First-principles data

Calculations on TaZrSi2 (#25) (using the TiTaSi2 cell parameters) with DFT-PBEsol yield a mean distance to the closest neighbouring atom of 2.578 Å and a Zr-site bond length averaged over the 12 nearest neighbours of 2.785 Å.